When WRuIr2 [Pmm2] (-1% uniaxial strain along [001]) is calculated with DFT (PBE), the volume is 14 Å^3/atom.